DFT results

| crystal | symmetry | system | functional | remark | result | lab value |
|---|---|---|---|---|---|---|
| Na | Im-3m | (111) surface, 4.8 Å film | r2SCAN+D3(BJ) | doubtful: it includes the strain energy of another functional's geometry | surface energy σ 0.30 J m-2 | Na (Im-3m): mean surface energy = 0.28 J/m² |
| monoclinic V2CdBr6 | C2/m, #12 | - | DFT (LDA) | - | maximum site-projected spin moment 2.783 μB | - |
| (110) monoclinic Pd2In surface | C2/m, #12 | 14.7 Å film | DFT (PBEsol) | - | electronic density of states near the Fermi level (within about 0.2 eV) 0.348 states/eV per atom | - |
| monoclinic caesium ozonide (CsO3) | P21/c, #14 | (010) slab, 9.0 Å film | DFT (r2SCAN) | doubtful: the cell's symmetry or starting geometry may have kept it from a lower structure | electronic density of states near the Fermi level (within about 0.2 eV) 0.654 states/eV per atom | - |
| CuAgAl2Te4 | I-4 | - | hybrid DFT (HSE06) | - | K0 46 GPa | - |
| tetragonal Ca2Ag4ZnAl3 | P-4m2, #115 | - | SG4 | - | electronic density of states near the Fermi level (within about 0.4 eV) 0.475 states/eV per atom | - |
| hexagonal Mn3Sn | P63/mmc, #194 | Bi_{Sn} center, 1 in 6 | TM | - | electronic density of states near the Fermi level (within about 0.4 eV) 0.835 states/eV per atom; spin polarization around the Fermi energy 11.53 %; net spin magnetic moment per cell 30.2 μB; maximum site-projected spin moment 1.735 μB | - |
| trigonal TaMo3Se7Te | P3m1, #156 | - | r2SCAN+SOC | - | electronic density of states near the Fermi level (within about 0.4 eV) 0.219 states/eV per atom | - |
| CaAuBi | F-43m | (110) surface, 9.7 Å film | DFT (LDA) | doubtful: it includes the strain energy of another functional's geometry | surface energy σ 0.94 J m-2 | - |
| (10-10) hexagonal Sc3IrRh2Sn3 surface | P-62m, #189 | 6.4 Å film | DFT (PBEsol) | - | WF 3.95 eV | - |
| α-molybdenum(IV) telluride | - | Ca_{Mo} center, 1 in 8 | rev-vdW-DF2 | doubtful | net spin magnetic moment per cell 0.276 μB; maximum site-projected spin moment 0.059 μB | - |
| (100) tetragonal MgAuZn2 surface | I-4m2, #119 | 6.1 Å film | AM05 | doubtful | electronic density of states near the Fermi level (within about 0.2 eV) 0.394 states/eV per atom | - |
| Pt2Cu | - | slab model of the (001) surface, about 11 Å thick | hybrid DFT (HSE06) | - | electronic density of states near the Fermi level (within about 0.2 eV) 0.828 states/eV per atom | - |
| orthorhombic HfNb2P | Cmcm, #63 | Zr_{Hf} center, 1 in 6 | r2SCAN+SOC | - | substitution energy E_sub -0.11 eV | - |
| Y6GaAs2 | - | slab model of the (10-10) surface, about 14 Å thick (on the ordered crystal's own axes) | DFT (r2SCAN) | - | electronic density of states near the Fermi level (within about 0.2 eV) 1.092 states/eV per atom | - |
| orthorhombic TaNb2Ge6 | C222, #21 | - | DFT (PBEsol) | - | K0 161 GPa | - |